DFT results

* Cd3 S1 Te3 Zn1 in #160, biaxial ε∥ = +3%, (11-20) plane: PET-OMat-S+D3(BJ) (machine-learned potential) (remark: without LO-TO splitting) ω_max(Γ) 254 cm-1
* Al1 Ga2 N1 P2 in #8: LDA incompressibility 115 GPa
* ZrTaSnSe6 in P3m1: SCAN+rVV10 average DOS within approximately ±0.2 eV of the Fermi level 0.287 states/eV per atom
* P2 Ru2 Yb1 in #139: BEEF-vdW average DOS within approximately ±0.2 eV of the Fermi level 0.289 states/eV per atom